Calculated properties

Calculations on Au1 F3 Ni1 (R-3, #148) with r²SCAN yield a max. atomic spin moment m<sub>s</sub> of 1.740 μ_B.
Calculations on Fe1 O6 Sr2 V1 (I4/m, #87) with r²SCAN yield a max. atomic spin moment m<sub>s</sub> of 4.050 μ_B.
With PBE+U, we obtain for Sr5Cr2V3O14 (P1) a max. atomic spin moment m<sub>s</sub> of 2.940 μ_B.
Calculations on Al1 Lu2 Mn1 (Pbcm, #57) with GGA-PBE yield a max. atomic spin moment m<sub>s</sub> of 3.100 μ_B.
Calculations on MnSeO<sub>4</sub> (manganese selenate) (Cmcm, #63) (AFM, alternating (001) planes) with RPBE+U yield a max. atomic spin moment m<sub>s</sub> of 4.679 μ_B and a total energy relative to the ferromagnetically initialized calculation of -7.27 meV per Mn atom. Experiment gives MnSeO4 (α, NiSO4 type, Cmcm) an ordered moment of 4.76 μB (for Mn, 5 K, neutron diffraction).
Calculations on Ag4 Co1 Li2 O4 (P4<sub>2</sub>/nmc, #137) with PBE+U yield a max. atomic spin moment m<sub>s</sub> of 2.710 μ_B.
Calculations on B2 Ca3 Fe6 Ni1 (R-3m, #166) with GGA-PBE yield a max. atomic spin moment m<sub>s</sub> of 2.070 μ_B.
Calculations on VO<sub>2</sub> (vanadium dioxide) (I4/m, #87) (AFM, alternating (001) planes) with GGA-PBE yield a max. atomic spin moment m<sub>s</sub> of 0.880 μ_B and a relative energy vs. FM start of 189.4 meV per V atom.
With r²SCAN, we obtain for Ba2 Cr1 F9 Fe1 (P2<sub>1</sub>, #4) a max. atomic spin moment m<sub>s</sub> of 3.680 μ_B.
Calculations on Mn1 O6 Te2 (P2<sub>1</sub>/c, #14) with PBE+U yield a max. atomic spin moment m<sub>s</sub> of 3.100 μ_B.
Calculations on O8 Tl3 V4 (Pmmn, #59) with PBE+U yield a max. atomic spin moment m<sub>s</sub> of 1.860 μ_B.
Calculations on pyrochlore Y<sub>2</sub>Mn<sub>2</sub>O<sub>7</sub> (AFM, alternating (001) planes) with LDA+U yield a max. atomic spin moment m<sub>s</sub> of 2.943 μ_B.
With r²SCAN, we obtain for VSnO4 (Pnc2) a max. atomic spin moment m<sub>s</sub> of 1.033 μ_B.
With PBE+U, we obtain for Fe4 Mg1 O8 Zn1 (R3m, #160) a max. atomic spin moment m<sub>s</sub> of 4.270 μ_B.
Calculations on a 2D form of CoCl<sub>2</sub> (cobalt(II) chloride) (+1% in-plane uniaxial strain perpendicular to the shortest lattice vector) with HSEsol yield a max. atomic spin moment m<sub>s</sub> of 2.671 μ_B.
With PBE+U, we obtain for Mn1 O3 Tl1 (P6<sub>3</sub>cm, #185) a max. atomic spin moment m<sub>s</sub> of 3.950 μ_B.